First-principles data

| crystal | symmetry | method | magnetization M [Bohr magnetons per atom] |
|---|---|---|---|
| Zn3TiSc2 | Cmmm | rev-vdW-DF2 | 0.1 |